{"formula": "Sc3SiSe2", "sg": "Immm, No. 71", "xc": "mBEEF", "theoretical band-gap energy [eV]": 0.00}
{"formula": "hexagonal BN", "lab value": "band gap = 5.9 eV (hexagonal)", "xc": "DD-r2SCANH", "theoretical band-gap energy [eV]": 6.75}
{"formula": "Mg9InGa2", "sg": "P4/mmm, No. 123", "xc": "HSE", "theoretical band-gap energy [eV]": 0.00}
{"formula": "ordered In0.25Ga0.25Al0.5N", "sg": "R3m, No. 160", "case": "-3.6% biaxial strain in the (0001) plane", "xc": "GGA-PBEsol", "theoretical band-gap energy [eV]": 0.79}
{"formula": "ordered ScTe0.5Se0.5", "sg": "P-6m2, No. 187", "case": "+3% uniaxial strain along [0001]", "xc": "SG4", "theoretical band-gap energy [eV]": 0.00}
{"formula": "Y3CuSnS7", "sg": "P6_3, No. 173", "case": "+2% biaxial strain in the (0001) plane", "xc": "HSE", "theoretical band-gap energy [eV]": 2.75}
{"formula": "ordered BaZn0.5Cd1.5AlSi", "sg": "C2, No. 5", "xc": "HISS+SOC", "theoretical band-gap energy [eV]": 0.00}
{"formula": "Sr2BaPbTe4", "sg": "P2/m, No. 10", "xc": "DFT-LDA", "theoretical band-gap energy [eV]": 1.75}
{"formula": "Ti6Al3C2N", "sg": "Cm, No. 8", "xc": "HSE", "theoretical band-gap energy [eV]": 0.00}
{"formula": "YSeF", "sg": "P-6m2", "xc": "LAK", "theoretical band-gap energy [eV]": 2.11}
{"formula": "BaCaBeSb2", "sg": "Cmc2_1, No. 36", "case": "+0.8% biaxial strain in the (100) plane", "xc": "MGGAC", "theoretical band-gap energy [eV]": 0.79}
{"formula": "HfCl2", "sg": "R3m, No. 160", "xc": "HSE06+D3", "theoretical band-gap energy [eV]": 1.45}
{"formula": "GaBP2", "sg": "P-4m2, No. 115", "case": "+1.2% biaxial strain in the (110) plane", "xc": "PBE0", "theoretical band-gap energy [eV]": 1.60}
{"formula": "TaV2SiC4", "sg": "P3m1", "case": "-1% biaxial strain in the (10-10) plane", "xc": "HISS", "theoretical band-gap energy [eV]": 0.00}
{"formula": "MgHgO2", "sg": "R-3m", "xc": "HSE", "theoretical band-gap energy [eV]": 3.29}
{"formula": "face-centered cubic Ag", "case": "+1.5% biaxial strain in the (111) plane", "lab value": "unstrained Ag (Fm-3m): band gap = 0 eV (a metal, no gap)", "xc": "r²SCAN", "theoretical band-gap energy [eV]": 0.00}
{"formula": "delafossite CuInO2", "sg": "R-3m, No. 166", "xc": "TPSS", "theoretical band-gap energy [eV]": 0.45}
{"formula": "La2Zn2Sn", "sg": "Immm, No. 71", "xc": "BEEF-vdW", "theoretical band-gap energy [eV]": 0.00}
{"formula": "NaSr2CsCl6", "sg": "R3", "xc": "DD-r2SCANH", "theoretical band-gap energy [eV]": 8.60}
{"formula": "RhAsSe", "sg": "P213", "case": "at 10 GPa", "xc": "HSE12s", "theoretical band-gap energy [eV]": 1.71}
{"formula": "Ga2AlSb3", "sg": "C222_1, No. 20", "xc": "DD-RSH-CAM", "theoretical band-gap energy [eV]": 1.09}
{"formula": "BaCu3Si", "sg": "R3m, No. 160", "xc": "HSE12s", "theoretical band-gap energy [eV]": 0.00}
{"formula": "Ta2Si", "sg": "I4/mcm", "lab value": "band gap = 0 eV (metallic, no gap)", "xc": "HISS", "theoretical band-gap energy [eV]": 0.00}
{"formula": "ZrCu2Ga", "sg": "Fm-3m, No. 225", "case": "-2.25% uniaxial strain along [111]", "xc": "HSE", "theoretical band-gap energy [eV]": 0.00}